Q: What does r²SCAN give for hexagonal Mg2In2O5 (space group P63/mmc)?
A: The a-axis lattice constant is 3.447 Å, the c lattice constant is 22.65 Å, the volumetric mass density is 5.103 g/cm3 and the nearest-neighbor distance averaged over all atoms is 2.018 Å.

Task: estimate the r²SCAN result for monoclinic In3Ga4P6As (space group Cm).
Answer: a-axis lattice constant 17.52 Å, b 4.005 Å, c lattice constant 9.833 Å, volumetric mass density 4.591 g/cm3, nearest-neighbor distance averaged over all atoms 2.406 Å and β (conventional cell) 112.1 degrees

Task: estimate the r²SCAN result for TiMoGe (space group Pnma).
Answer: a-axis lattice constant 6.789 Å, b 3.398 Å, c lattice constant 8.224 Å, volumetric mass density 7.579 g/cm3, nearest-neighbor distance averaged over all atoms 2.567 Å and shortest Ti–X distance (X in the first shell) 2.645 Å

Q: What does r²SCAN give for trigonal ordered CaAuAs0.5Sb0.5 (space group P3m1) ((0001) biaxial strain, ε = +3%)?
A: The a-axis lattice constant is 4.672 Å, the c lattice constant is 7.860 Å, the volumetric mass density is 7.497 g/cm3, the nearest-neighbor distance averaged over all atoms is 2.882 Å, the shortest Sb–X distance (X in the first shell) is 2.720 Å and the longest Sb–neighbour distance in the first coordination sphere is 2.720 Å.

Q: What does PBEsol give for trigonal SrWF6 (space group P312)?
A: The a-axis lattice constant is 5.461 Å, the c lattice constant is 5.304 Å, the volumetric mass density is 4.672 g/cm3, the nearest-neighbor distance averaged over all atoms is 2.026 Å and the minimum distance from W to any other atom is 1.971 Å.

Task: estimate the PBEsol result for ThMn2Si2 (space group I4/mmm) (spins 120° spiral).
Answer: a-axis lattice constant 3.951 Å, c lattice constant 10.24 Å, volumetric mass density 8.271 g/cm3 and nearest-neighbor distance averaged over all atoms 2.496 Å
Experiment gives ThMn2Si2 (ThCr2Si2 type, I4/mmm) a = 4.021, c = 10.493 Å (X-ray diffraction).

Task: estimate the r²SCAN result for GeSi8C (space group R3m).
Answer: a-axis lattice constant 3.728 Å, c lattice constant 45.84 Å, volumetric mass density 2.793 g/cm3, nearest-neighbor distance averaged over all atoms 2.220 Å, shortest C–X distance (X in the first shell) 1.902 Å and longest C–neighbour distance in the first coordination sphere 1.902 Å

Q: What does r²SCAN+D3(BJ) give for Pt5SSe8Te (space group P3m1)?
A: The a-axis lattice constant is 3.745 Å, the c lattice constant is 26.00 Å, the volumetric mass density is 9.292 g/cm3 and the nearest-neighbor distance averaged over all atoms is 2.517 Å.

Q: What does PBEsol give for rhombohedral CsNa2As (space group R-3m)?
A: The a-axis lattice constant is 5.040 Å, the c lattice constant is 18.21 Å, the volumetric mass density is 3.156 g/cm3 and the nearest-neighbor distance averaged over all atoms is 3.127 Å.

Q: What does HSE06 give for rhombohedral Sr2BiSbO6 (space group R-3) (at a pressure of 4 GPa)?
A: The a-axis lattice constant is 5.949 Å, the c lattice constant is 14.07 Å, the volumetric mass density is 6.955 g/cm3, the nearest-neighbor distance averaged over all atoms is 2.113 Å, the shortest Sb–X distance (X in the first shell) is 1.983 Å and the longest Sb–neighbour distance in the first coordination sphere is 1.983 Å.

Q: What does rev-vdW-DF2 give for tetragonal MnFeS2 (space group P-4m2) (remark: doubtful)?
A: The a-axis lattice constant is 3.659 Å, the c lattice constant is 5.072 Å, the volumetric mass density is 4.276 g/cm3, the nearest-neighbor distance averaged over all atoms is 2.231 Å, the shortest Fe–X distance (X in the first shell) is 2.231 Å and the longest Fe–neighbour distance in the first coordination sphere is 2.231 Å.

Q: What does r²SCAN give for trigonal Ba3CaRu2O9 (space group P-3m1)?
A: The a-axis lattice constant is 5.794 Å, the c lattice constant is 7.130 Å, the volumetric mass density is 6.394 g/cm3 and the nearest-neighbor distance averaged over all atoms is 2.147 Å.